Simulation summary

Calculations on ordered ZnS0.75Se0.25 (Cm) with PBEsol yield a shortest distance between two atoms of 2.315 Å.
Calculations on Ni2FeTi2Zr (P21/m) with PBEsol yield a shortest distance between two atoms of 2.456 Å.
With PBEsol, we obtain for SnGeO4 (P21/c) a shortest distance between two atoms of 1.877 Å.
With PBE, we obtain for Ti2N2O (Cc) a shortest distance between two atoms of 1.859 Å.
With LDA, we obtain for MnTaGe4 (C2/m) a shortest distance between two atoms of 2.566 Å.
Calculations on TiHfGeSi3 (C2) with PBEsol yield a shortest distance between two atoms of 2.575 Å.
With PBE, we obtain for AlGa5As6 (Cm) a shortest distance between two atoms of 2.483 Å.
Calculations on Cu3Co (C2/c) with PBEsol yield a shortest distance between two atoms of 2.421 Å.
With r2SCAN, we obtain for In3GaP4 (Cm) a shortest distance between two atoms of 2.366 Å.
Calculations on PdAu (P2/m) with PBEsol yield a shortest distance between two atoms of 2.785 Å.
Calculations on wolframite indium tantalate (P2/c) with r2SCAN yield a shortest distance between two atoms of 1.896 Å.
With PBE, we obtain for Au4Cu (C2/m) a shortest distance between two atoms of 2.721 Å.
Calculations on ordered Hf0.5Zr0.5S2 (P21/c) with PBEsol yield a shortest distance between two atoms of 2.497 Å.
With PBEsol, we obtain for ZrTiN2 (C2/m) a shortest distance between two atoms of 2.118 Å.
Calculations on PdPtSe4 (P21/c) with PBEsol yield a shortest distance between two atoms of 2.416 Å.
With PBEsol, we obtain for CSi4 (C2/m) a shortest distance between two atoms of 1.575 Å.
With PBEsol, we obtain for Al2B3P5 (Cm) a shortest distance between two atoms of 1.948 Å.
With PBEsol, we obtain for Ni6Pt (C2/m) a shortest distance between two atoms of 2.419 Å.
With PBEsol, we obtain for Ni3Co2Fe5 (P2/m) a shortest distance between two atoms of 2.471 Å.
With PBE, we obtain for FeMnGe2 (P21) a shortest distance between two atoms of 2.365 Å.
Calculations on ordered Hf0.5Ti0.5 (Cm) with PBEsol yield a shortest distance between two atoms of 2.909 Å.
With PBE, we obtain for SnInAg (Cm) a shortest distance between two atoms of 3.083 Å.
With PBEsol, we obtain for GeSi3C (Cm) a shortest distance between two atoms of 1.891 Å.
With PBEsol, we obtain for NaSc2AgO4 (C2/m) a shortest distance between two atoms of 2.097 Å.
With PBEsol, we obtain for M'-yttrium tantalate (P2/c) a shortest distance between two atoms of 1.876 Å.
With PBE, we obtain for ordered Hf0.5Ti0.5S2 (Pc) a shortest distance between two atoms of 2.347 Å.
Calculations on PtPdGe2 (P21/m) with PBEsol yield a shortest distance between two atoms of 2.482 Å.
Calculations on β-Ga2O3 (C2/m) with PBEsol yield a shortest distance between two atoms of 1.838 Å.
With PBEsol, we obtain for TiPdSi2 (P21/m) a shortest distance between two atoms of 2.330 Å.
Calculations on GeCSi6 (Cm) with r2SCAN yield a shortest distance between two atoms of 1.916 Å.
With r2SCAN, we obtain for ZrHfCo4Si4 (C2/m) a shortest distance between two atoms of 2.216 Å.
Calculations on monoclinic GaAlO3 with PBE yield a shortest distance between two atoms of 1.813 Å.